1. Sb in place of one N atom in the top plane of the N-terminated ε-TaN(10-11) surface, Sb relaxes off the site: rev-vdW-DF2 (remark: metastable, as the impurity lies lower away from the site) z(Sb) − z(top atoms of clean surface) 1.28 Å, deviation of the antimony atom from the regular lattice position 1.29 Å, distance from the antimony atom to its nearest tantalum neighbor 2.72 Å, net Bader charge of Sb -0.65 e, maximum host-atom displacement Δr_max 0.07 Å